Simulation summary

formula; space group; functional; electron effective mass [m_e]
trigonal LiAgOsBr6; P-31c; r2SCAN+rVV10; 5.00
monoclinic Tl2Cu2US4; C2/m; r2SCAN; 3.20
hexagonal lutetium scandate; P63cm; r2SCAN; 0.98
KAuBr2; R-3m; r2SCAN+rVV10; 0.55
hexagonal La3BeAlS7; P63; r2SCAN; 1.20
monoclinic MgMn2Si4O12; C2; r2SCAN+U; 1.30
monoclinic HgB2F6; C2/c; r2SCAN+rVV10; 1.10
triclinic PtC8H12S4; P-1; r2SCAN+rVV10; 2.50
monoclinic SrMg2I6; C2/m; r2SCAN+rVV10; 0.63
C4H16B5NO11; P1; r2SCAN+rVV10; 0.73
KMgBr2Cl; P21/m; r2SCAN+rVV10; 0.36
hexagonal lithium potassium sulfate; P63; r2SCAN; 0.61
cubic Ba3SnS4; Pm-3m; r2SCAN+rVV10; 0.26
monoclinic Ba2SrIn2As4; C2/m; r2SCAN+rVV10; 0.29
rhombohedral Pa2NpO7; R-3m; r2SCAN; 5.60
monoclinic Ga2Te2Se; Cc; r2SCAN+rVV10; 0.29
tetragonal Sr4F9; I4/mmm; r2SCAN; 8.10
C6H8ClN3O5; P-1; r2SCAN+rVV10; 9.20
triclinic MgV4O10; P-1; r2SCAN+U; 12.00
monoclinic Mn5SnBr12; C2/m; r2SCAN+U+rVV10; 1.70
C15H10F3NO2; P21; r2SCAN+rVV10; 6.70
Na2AgPdO4; P2/m; r2SCAN; 4.60
tetragonal GdBi2O4Cl; P4/mmm; r2SCAN; 0.30
monoclinic C15H21BrO2; P21; r2SCAN+rVV10; 4.00